crystal  case  method  vacuum level offset between the modified and unmodified surfaces (modified minus unmodified), referenced to the bulk-like region of the slab [eV]
HCl/hydroxylated m-HfO$_{2}$(001), θ(HCl) = 3.8 nm⁻², bridging OH before adsorption 7.6 nm⁻²  1.05 nm² cell  r2SCAN+rVV10  1.19